Calculated properties

According to scalar-relativistic CCSD(T), a free pair of neutral hafnium and thallium atoms (lowest state found, E(AB) − E(A) − E(B)) (remark: not checked against measurements; lacks spin-orbit coupling, which matters here) has an interaction energy (1.2 Å apart) of 135.5 eV, an interaction energy (1.3 Å apart) of 89.83 eV, an interaction energy (1.4 Å apart) of 60.32 eV, an interaction energy (1.5 Å apart) of 40.84 eV, an interaction energy (1.8 Å apart) of 12.18 eV and an interaction energy (2 Å apart) of 4.824 eV.

According to scalar-relativistic MP2, a free pair of neutral lanthanum and lead atoms (lowest state found, E(AB) − E(A) − E(B)) (remark: not checked against measurements; lacks spin-orbit coupling, which matters here; less sure, as one determinant describes the pair poorly) has an interaction energy (2 Å apart) of 6.941 eV.